chlorine atom adsorbed on the (110) surface of rhodium, 1.6 Cl atoms/nm², most stable site / BEEF-vdW on rescaled rev-vdW-DF2 geometries (remark: the same calculation in rev-vdW-DF2 missed its lab check on pure metals) / adsorption energy of Cl referenced to gaseous HCl minus ½ H2, negative if exothermic: -1.22 eV